First-principles data

Calculations on trimolybdenum phosphide (Mo₃P) in I-42m with DFT (r2SCAN) yield a magnetization M of 0.00 μ_B/atom.

Calculations on HfSc₂Se₄ in C2/m with r2SCAN+rVV10 yield a magnetization M of 0.00 μ_B/atom.

Calculations on Cs₂HF in Fm-3m with DFT (r2SCAN) yield a magnetization M of 0.00 μ_B/atom.

With r2SCAN+rVV10, we obtain for Tl₄Hg₃ in I-43d a magnetization M of 0.00 μ_B/atom.

With DFT (r2SCAN), we obtain for La₂CCl in P6₃/mmc a magnetization M of 0.00 μ_B/atom.

Calculations on OsLiP in P4/nmm with DFT (r2SCAN) yield a magnetization M of 0.00 μ_B/atom.

With DFT (r2SCAN), we obtain for Cu2Si3P5 in I-4m2 a magnetization M of 0.00 μ_B/atom.

With DFT (PBEsol), we obtain for In2TeSe2 in Cc a magnetization M of 0.00 μ_B/atom.

With r2SCAN+rVV10, we obtain for BiAuLa in P6₃/mmc a magnetization M of 0.00 μ_B/atom.

Calculations on Ag₂Ca₂I in R-3m with r2SCAN+rVV10 yield a magnetization M of 0.00 μ_B/atom.

With DFT (r2SCAN), we obtain for NaCa2Cu3Sb3 in P-6m2 a magnetization M of 0.00 μ_B/atom.

Calculations on Ag₂CsPS₄ in I-42m with r2SCAN+rVV10 yield a magnetization M of 0.00 μ_B/atom.

Calculations on Mg2ZrTl in P4/mmm with DFT (r2SCAN) (remark: the magnetic order is undecided) yield a magnetization M of 0.00 μ_B/atom.

With DFT (r2SCAN), we obtain for PdLaAs in P6₃/mmc a magnetization M of 0.00 μ_B/atom.

With DFT (r2SCAN), we obtain for RhNiP₃S in Pc a magnetization M of 0.00 μ_B/atom.

Calculations on germanium difluoride (GeF₂) in Pnma with r2SCAN+D4 yield a magnetization M of 0.00 μ_B/atom.

Calculations on grumiplucite (HgBi₂S₄) with r2SCAN+D4 yield a magnetization M of 0.00 μ_B/atom.

With DFT (PBEsol), we obtain for Li3Ga in Fm-3m a magnetization M of 0.00 μ_B/atom.

Calculations on CaGeS₂ in P2₁/m with DFT (r2SCAN) yield a magnetization M of 0.00 μ_B/atom.

With HSE06+D3, we obtain for K2NaAlH6 in Fm-3m a magnetization M of 0.00 μ_B/atom.

Calculations on MgZnTh2N4 in Pmc21 with DFT (LDA) yield a magnetization M of 0.00 μ_B/atom.

With DFT (r2SCAN), we obtain for MgPdIn in Pnma a magnetization M of 0.00 μ_B/atom.

Calculations on Ca3N in R-3 with DFT (r2SCAN) (remark: the magnetic order is undecided) yield a magnetization M of 0.07 μ_B/atom.

Calculations on SrTeO4 in P2/c with hybrid DFT (HSE06) yield a magnetization M of 0.00 μ_B/atom.